Simulation summary

Calculations on CdZn3O4 (space group R-3m) with MACE-MPA-0 (machine-learned potential) yield a ΔE_f of -1.3 eV per atom.
With PET-OMat-S (machine-learned potential), we obtain for LuLaB₄C₄ (space group P4/m) a ΔE_f of -0.5 eV per atom.
With LAK, we obtain for ordered Al₀.₆₂₅Ga₀.₃₇₅P₀.₂₅Sb₀.₇₅ (space group Pm) (remark: doubtful: it includes the strain energy of another functional's geometry) a ΔE_f of -0.3 eV per atom.
Calculations on SnPbSSe (space group R3m) with MACE-MPA-0 (machine-learned potential) yield a ΔE_f of -0.5 eV per atom.